ordered Mg0.8Hg0.2S in R3m, #160, Vac_{Mg}, site 3a at 0 0 0
functional: r2SCAN with HSE06 band edges
0–0 transition energy for electron capture starting from charge state -1: 1.11 eV
reorganisation energy λ for electron capture by a centre of charge -1: 0.64 eV
⟨ħω⟩ (e⁻ capture, initial q = -1): 35 meV
lower-bound Huang-Rhys factor for capture of an electron by the defect with charge -1: 18.2
classical activation energy for non-radiative electron capture by a centre of charge -1: 0.09 eV
PL peak position for radiative electron capture by the -1 charge state: 0.47 eV

intermetallic Hf2Ag in I4/mmm, #139, (001) face, outermost layer half a plane of Ag, subsurface Hf
functional: r²SCAN
Δz of surface Ag (positive away from the slab center): -0.10 Å

Mg6Ge2Si in Immm, #71, (013) face, outermost layer 3 Mg, subsurface Ge2Si
functional: r²SCAN
mean in-plane tensile surface stress: 0.6 N/m

SrZnAs0.733Sb0.267F in P4/nmm, random alloy
functional: HSE06
calculated band gap with SOC: 1.11 eV
calculated band gap bowing parameter: 0.13 eV

yttrium scandium oxide (Y3ScO6) in R-3, #148, neutral Vac_{O}, site 18f at 0.03 0.21 0.4, O-rich
functional: r²SCAN
energy of formation: 6.99 eV

rhombohedral AlLaO3 in R-3c, #167, Vac_{Al}-Sr_{La} associate
functional: HSE06
remark: the host may rearrange around Sr_La–v_Al(0); the host may rearrange around v_Al(+1)
binding energy Eb for Sr_{La} (q = -1) + Vac_{Al} (q = +1) ⇌ (Sr_{La}-Vac_{Al}) (q = 0) (energy cost of separating the pair): 1.00 eV

zinc-blende GaAs, P_{i} diffusion, singly positive
functional: RPA+ on r2SCAN's orbitals
remark: r2SCAN's gap at that k-point is only 0.47 eV in one structure, and the RPA is unsure at small gaps
migration barrier in all three dimensions: 0.65 eV

monoclinic HfO2, B_{i} diffusion, triply positive
functional: RPA+ on HSE06's orbitals
remark: this method missed its lab check
barrier height for migration in the [0 0 1] direction: 0.56 eV

rock-salt MgO, P_{i} diffusion, triply positive
functional: HSE06
remark: this method missed its lab check
migration barrier in all three dimensions: 1.85 eV

C14H20CuN4O12Zn in P-1, #2, (10-2) face, outermost layer half a plane of H4O2, subsurface HO, from the bulk band edges
functional: r2SCAN+rVV10
electron affinity (EA): 3.77 eV

γ-MnP4, (110) face, outermost layer half a plane of P, subsurface P and P, from the bulk band edges
functional: r²SCAN
electron affinity (EA): 4.45 eV

Sc0.875Y0.125VO4 in I41/amd, random alloy
functional: HSE06
calculated band gap with SOC: 4.19 eV
calculated band gap bowing parameter: 0.15 eV